Calculated properties

According to r2SCAN+rVV10, PtSeS (space group P3m1, No. 156) has a density of 8.55 g/cm³ and a cohesive energy of 4.40 eV/atom.

According to DFT-HSE06, KHSe (space group R3m, No. 160) has a calculated band gap of 3.79 eV.